Calculated properties

Formula	System	Functional	Remark	Result
InGaZnO4 (amorphous)	O atom (neighbours Ga at 1.91 Å (which has 5 O), Zn at 1.99 Å (4 O), In at 2.01 Å (5 O)), sample 2, generated by quenching, no defect introduced, smeared by 1 eV, energy axis anchored to the peak position measured for ZnO	LAK with a full core hole on r²SCAN geometries	not checked against measurements; a learned potential made the glass	peak cross-section of the O K-edge absorption (1st of 4 peaks) 0.99 Mb; peak cross-section of the O K-edge absorption (2nd of 4 peaks) 1.02 Mb; peak cross-section of the O K-edge absorption (3rd of 4 peaks) 0.44 Mb; peak cross-section of the O K-edge absorption (4th of 4 peaks) 0.42 Mb
amorphous oxide with a metal composition of In:Ga:Zn = 4:2:3	O atom (neighbours Ga at 1.82 Å (which has 4 O), Ga at 1.83 Å (4 O), In at 2.20 Å (6 O)), sample 3, generated by quenching, no defect introduced, smeared by 1 eV, energy axis anchored to the peak position measured for ZnO	r²SCAN with a full core hole	not checked against measurements; a learned potential made the glass	peak cross-section of the O K-edge absorption (1st of 3 peaks) 1.16 Mb; peak cross-section of the O K-edge absorption (2nd of 3 peaks) 0.86 Mb; peak cross-section of the O K-edge absorption (3rd of 3 peaks) 0.41 Mb